DFT results

PBEsol run on monoclinic Cs2SrPb2Se4 (cesium strontium lead selenide) in C2/m, (100) surface, 8.3 Å thick layer finished: surface energy = 0.14 J/m²
PET-MAD-S 1.6 (machine-learned potential) run on Sr3Pd2Sn3 in C2/m, (010) surface, 11.7 Å film finished: surface energy = 1.04 J/m²
r2SCAN+rVV10 run on monoclinic K3Sb2 (potassium antimonide) in C2/c, (110) surface, 12.9 Å thick layer finished: surface energy = 0.30 J/m²
r2SCAN+SOC run on hexagonal Mg-Sc-Pd-Au compound Mg3Sc3Pd2Au(10-10) surface in P-62m, 18.7 Å thick layer (remark: doubtful: it includes the strain energy of another functional's geometry) finished: surface energy = 1.25 J/m²
PBEsol run on orthorhombic Ta-W compound Ta5W(100) surface in Cmmm, 13.8 Å thick layer finished: surface energy = 2.77 J/m²
HSE06 run on tetragonal ordered CdSn0.5Si0.5As2(100) surface in I-4, 14.9 Å thick layer finished: surface energy = 0.69 J/m²
r²SCAN run on Cs2MgI4 in I4/mmm, (100) surface, 8.7 Å film finished: surface energy = 0.14 J/m²
MACE-MPA-0 (machine-learned potential) run on orthorhombic rhodium(III) sulfide (Rh2S3) in Pbcn, (010) surface, 8.9 Å thick layer finished: surface energy = 0.78 J/m²
PBEsol run on Sc4HfCu5 in P4/mmm, (101) surface, 9.4 Å film finished: surface energy = 1.89 J/m²
HSEsol run on Pt2Pd3Cu in P4/mmm, (110) surface, 5.8 Å film (remark: doubtful: it includes the strain energy of another functional's geometry) finished: surface energy = 1.94 J/m²
PBEsol run on rhombohedral Sc-Ru-Co-Ga compound ScRu2CoGa4(11-20) surface in R-3m, 10.6 Å thick layer finished: surface energy = 1.61 J/m²
r²SCAN run on rhombohedral aluminum (Al) in R-3m, (11-20) surface, 11.4 Å thick layer finished: surface energy = 1.04 J/m² [experimental value: Al (fcc, Fm-3m): mean surface energy 1.1 J/m²]
SevenNet-l3i5 (machine-learned potential) run on SrOs2O6 in P-31m, (10-11) surface, 10.2 Å film finished: surface energy = 0.55 J/m²
r2SCAN+rVV10 run on ZrCoSi in Pnma, (010) surface, 3.8 Å film finished: surface energy = 2.70 J/m²
PET-OMAD-S (machine-learned potential) run on orthorhombic V-Mo compound V3Mo(010) surface in Cmcm, 12.6 Å thick layer finished: surface energy = 2.65 J/m²
r²SCAN run on tetragonal Hf4TaN4 (hafnium tantalum nitride) in I4/m, (100) surface, 14.0 Å thick layer finished: surface energy = 2.32 J/m²